Within harmonic transition-state theory on r2SCAN+rVV10//rev-vdW-DF2, Al(C2H5)3* → Al(C2H5)2* + C2H5* on C2H5-precovered, Al-terminated θ-CuAl2(001) (6.2 C2H5/nm²) (slab area 1.46 × 10⁻¹⁴ cm² per cell) (remark: the same calculation in rev-vdW-DF2 missed its lab check on clean surfaces' barriers; the surface itself rearranges; the layer has a lower arrangement that the search missed; the layer rearranges into a higher form than its reference, and a lower one may exist; may be too fast, as any rise to the separated fragments isn't counted) is found to have a log10 of the forward rate constant in s⁻¹ (200 °C) of -10.5, a log10 of the forward rate constant in s⁻¹ (300 °C) of -7.2 and a log10 of the forward rate constant in s⁻¹ (400 °C) of -4.9.
Within r2SCAN on HSE06 geometries, Ag at the Si position in zinc-blende GeSi [F-43m] (an ordered alloy, charge 0, spin 1/2, about Cs symmetry, nucleus: Ge with 3 Si at 2.38 to 2.40 Å and 1 Ag at 2.54 Å, with the most spin, mean of 2 alike) (remark: not the lowest state that a search found; not HSE06's ground state; may be spin-contaminated; sensitive to the k-mesh; rough, as it's sensitive to the k-mesh; the isotropic part lacks core polarization) is found to have an isotropic ⁷³Ge hyperfine coupling a of -39.0 MHz and an axial ⁷³Ge hyperfine coupling b (A∥ = a + 2b) of -12.4 MHz.